At the DFT-r2SCAN level, a Cr1 Hf2 N4 Ti1(100) slab (space group I-4m2, No. 119) (10.9 Å film) (remark: doubtful) shows a WF of 2.66 eV.
According to PET-MAD-S 1.6 (machine-learned potential), a Zn dopant on an Ag site (ZnAg) (site 1 of 3) in Ag9 Mg2 Sr1 (space group C2/m, No. 12) (1 in 27) has a substitutional energy of -0.36 eV.
At the optB88-vdW level, a Si dopant on a P site (SiP) in H3Sn2PCO3Cl2 (space group P-1, No. 2) (1 in 4) (remark: doubtful: it includes the strain energy of another functional's geometry) shows a substitutional energy of 0.82 eV.
According to PET-OMat-S (machine-learned potential), a neutral W monovacancy (VW) (site 1 of 2) in Co3 Ru3 W2 (space group P-6m2, No. 187) (24-atom cell, from the pure elements) has a ΔEf of 3.33 eV.
According to DFT-r2SCAN, a Ge1 Ni1 Pt5 Si2(100) slab (space group I-4m2, No. 119) (7.8 Å film) has a mean distance to the closest neighbouring atom of 2.395 Å, a film thickness t from the outermost nuclear positions of 6.831 Å and a min. internuclear distance of 2.326 Å.
At the PET-OMAD-S (machine-learned potential) level, a P dopant on a Se site (PSe) (site 3 of 3) in Li2 S1 Se3 Ta2 (space group P3m1, No. 156) (1 in 12) shows a substitutional energy of 0.50 eV.
According to DFT-HSE06, an Ir1 Pd1 Ru1(11-20) slab (space group P3m1, No. 156) (6.8 Å film) has a theoretical band gap of 0.00 eV.
According to DFT-r2SCAN, a Sn dopant on a Ga site (SnGa) in Ga1 Mn2 Ta1 (space group P4/mmm, No. 123) (1 in 8) (remark: doubtful: the cells may be in different spin or electronic states, so their differences needn't come from the stated change) has a unit-cell parameter a of 4.231 Å, a lattice constant c of 3.268 Å, an average of the 14 shortest interatomic distances from the doping site of 2.896 Å and a ΔV_atom/V_atom of 6.634 %.
According to DFT-HSE06, a (110) thin film of Al1 Co2 Mn1 (about 10 Å thick, with Zn for the outermost Al) has a net spin moment of 1.53 μ_B/atom.
According to DFT-r2SCAN, a Li dopant on a vanadium site (Li_V) in tetragonal spinel ZnV2O4 (1 in 8) (remark: doubtful: the run may have ended in a false, metastable or unconverged electronic or spin state) has a substitutional energy of 0.28 eV.
At the SOGGA level, In1 La1 Mg1 Zn2 (space group F222, No. 22) (remark: doubtful: it includes the strain energy of another functional's geometry) shows a formation energy per atom of -0.33 eV per atom.
At the DFT (LDA) level, Pd4 Sb4 Ti2 Zr1 (space group I-42m, No. 121) (remark: doubtful: it includes the strain energy of another functional's geometry) shows a ΔH_mix relative to Zr3Pd4Sb4 (I-42m) and Ti3Pd4Sb4 (I-42m) of 10.21 meV atom⁻¹.